Simulation summary

LAK on r2SCAN geometries run on amorphous gallium zinc oxide with an atomic Ga:Zn ratio of 2:1, Ga atom (bonded to 4 O; to 5 O without the defect; 3.43 Å from the defect) at interstitial H (charge +1; as a hydroxyl; nearest metals Ga at 2.5 Å, Ga at 2.6 Å, Ga at 2.7 Å, Zn at 2.9 Å and Ga at 2.9 Å) (remark: such values missed their lab check; a learned potential made the glass; includes a lasting rearrangement of the glass) finished: ⁷¹Ga quadrupolar coupling constant C_Q = 10.3 MHz
LAK on r2SCAN geometries run on amorphous In-Ga oxide (In:Ga = 1:2), Ga atom (bonded to 4 O; 3.34 Å from the defect) at an O vacancy with two H 3.5 and 4.1 Å away (charge 0; as two H on metals; the missing O was bonded to 1 In and 2 Ga; the metals nearest to the vacant site are Ga at 2.0 Å, In at 2.0 Å, Ga at 2.3 Å, In at 3.0 Å and In at 3.5 Å) (remark: such values missed their lab check; a learned potential made the glass) finished: ⁷¹Ga quadrupolar coupling constant C_Q = -13.1 MHz
HSE06 on r2SCAN geometries run on amorphous Ga-Zn oxide (Ga:Zn = 5:1), Ga atom (with a share of the trapped electrons; neighbours O at 1.88, 1.91 and 1.94 Å; nearest metal Ga at 2.76 Å; 1.49 Å from the defect) at an O vacancy with one H 2.4 Å away (charge -1; as H on metal; the missing O was bonded to 3 Ga; the metals nearest to the vacant site are Ga at 1.5 Å, Ga at 1.7 Å, Ga at 2.1 Å, Ga at 3.1 Å and Zn at 3.4 Å) (remark: such values missed their lab check; a learned potential made the glass; metals trap two of the electrons) finished: ⁷¹Ga quadrupolar coupling constant C_Q = -16.6 MHz, η (EFG) = 0.85
HSE06 on r2SCAN geometries run on amorphous In-Ga-Zn oxide (In:Ga:Zn = 1:4:1), Ga atom (bonded to 5 O; 3.44 Å from the defect) at an O vacancy holding one H (charge +1; as H on metal; the missing O was bonded to 1 In and 2 Ga; nearest metals Ga at 2.1 Å, In at 2.5 Å, Ga at 2.6 Å, Ga at 3.2 Å and Ga at 3.4 Å) (remark: such values missed their lab check; a learned potential made the glass; the sign means little, as η is near 1) finished: ⁷¹Ga quadrupolar coupling constant C_Q = -15.9 MHz
HSE06 on r2SCAN geometries run on amorphous indium gallium oxide with an atomic In:Ga ratio of 1:5, Ga atom (bonded to 4 O; 3.43 Å from the defect) at interstitial H (charge -1; as a hydroxyl; nearest metals Ga at 2.4 Å, Ga at 2.5 Å, Ga at 2.5 Å, Ga at 2.7 Å and Ga at 2.8 Å) (remark: such values missed their lab check; a learned potential made the glass; metals trap two of the electrons, and in HSE06 such forms are almost never as stable as charge +1; the sign means little, as η is near 1) finished: ⁷¹Ga quadrupolar coupling constant C_Q = 8.0 MHz
LAK on r2SCAN geometries run on amorphous-phase Ga2O3, Ga atom (bonded to 4 O; 3.45 Å from the defect) at an O vacancy holding two H (charge 0; as two H on metals; the missing O was bonded to 3 Ga; nearest metals Ga at 1.7 Å, Ga at 2.1 Å, Ga at 2.9 Å, Ga at 3.2 Å and Ga at 3.5 Å) (remark: such values missed their lab check; a learned potential made the glass) finished: ⁷¹Ga quadrupolar coupling constant C_Q = 20.4 MHz
r²SCAN run on amorphous indium gallium oxide with an atomic In:Ga ratio of 1:1, Ga atom (bonded to 4 O; 2.61 Å from the defect) at interstitial H (charge +1; as a hydroxyl; nearest metals Ga at 2.5 Å, In at 2.6 Å, Ga at 2.6 Å, Ga at 2.7 Å and In at 2.8 Å) (remark: such values missed their lab check; a learned potential made the glass; includes a lasting rearrangement of the glass) finished: ⁷¹Ga quadrupolar coupling constant C_Q = 7.4 MHz, η (EFG) = 0.73